Formula; Symmetry; Functional; Result
monoclinic Sr₃Al₂P₄; C2/c; a fit to the RPA's screening (on r2SCAN's bands); screening parameter μ 1.21 Å⁻¹
cubic Mg₆As₃P; Ia3̄; r2SCAN+rVV10; "crystal density 2.91 g/cm^3; energy relative to competing phases 3 meV/atom; cohesive energy (E_coh) 3.15 eV atom⁻¹"